DFT results

Within DFT (r2SCAN), Hf₂Pd₃Zn₂ (C2/m) is found to have a width of the hyperbolic region of 0.00 eV and an average interband ε₂ between 800 and 2500 nm of 42. Within DFT (r2SCAN), Fe₂CoPt₂ (C2/m) is found to have a Bader volume averaged over Fe sites of 10.3 Å3, a Bader volume averaged over Co sites of 11.0 Å3 and a Bader volume averaged over Pt sites of 17.7 Å3.